Calculated properties

B1 NZr, (001)-plane biaxial strain: +2.4%; PET-OMAD-S (machine-learned potential); lowest optical phonon at the zone centre (negative if imaginary): 436.0 cm⁻¹
CaZn5O6 [P3m1]; GGA-PBEsol; lowest optical phonon at the zone centre (negative if imaginary): 28.46 cm⁻¹
CdHg2Se3 [Imm2]; GGA-PBEsol; lowest optical phonon at the zone centre (negative if imaginary): 23.76 cm⁻¹
NiCu3 [Pm-3m], on the lattice of PtCu3; CHGNet 0.3.0 (machine-learned potential); lowest optical phonon at the zone centre (negative if imaginary): 86.23 cm⁻¹
InO6ScY2 [R3]; SevenNet-l3i5+D3(BJ) (machine-learned potential); lowest optical phonon at the zone centre (negative if imaginary): 146.7 cm⁻¹
PbTe2Zn [R-3m]; DFT-LDA; lowest optical phonon at the zone centre (negative if imaginary): 54.55 cm⁻¹
GeTeZr [P4/nmm]; MACE-MPA-0 (machine-learned potential) (remark: doubtful: it relaxed to a cell whose proportions differ from the given one's by over 8%); lowest optical phonon at the zone centre (negative if imaginary): 87.59 cm⁻¹
AuO2 [Fd-3m]; rVV10; lowest optical phonon at the zone centre (negative if imaginary): -340.6 cm⁻¹
NiPdSi [F-43m]; GGA-PBE; lowest optical phonon at the zone centre (negative if imaginary): 205.1 cm⁻¹
Mn6AuGaC2 [P4/mmm]; GGA-PBE; lowest optical phonon at the zone centre (negative if imaginary): 91.79 cm⁻¹
trigonal LiNbO3, initial space group Cc; GGA-PBEsol; lowest optical phonon at the zone centre (negative if imaginary): 148.4 cm⁻¹; mean electronic relative permittivity: 5.483; long-wavelength refractive index (mean over directions): 2.342; birefringence (extraordinary less ordinary index): -0.036; vs experiment: electronic permittivity = 4.5 (single crystal, at 1060 nm, square of refractive index at 1.06 um), refractive index = 2.214 (single crystal, at 633 nm), size of the birefringence = 0.086 (single crystal, at 633 nm)
LuF3 [P-3m1]; PBE+D3; lowest optical phonon at the zone centre (negative if imaginary): 130.1 cm⁻¹
MgO3Ta [Pm-3m]; vdW-DF; lowest optical phonon at the zone centre (negative if imaginary): -162.3 cm⁻¹
Ag2BrPPb [Cmmm]; DFT-LDA; lowest optical phonon at the zone centre (negative if imaginary): -169.2 cm⁻¹
C2NbSi [P63mc]; DFT-LDA; lowest optical phonon at the zone centre (negative if imaginary): 69.35 cm⁻¹
ordered Sc0.5In0.5N [P4/mmm]; GGA-PBEsol; lowest optical phonon at the zone centre (negative if imaginary): 150.5 cm⁻¹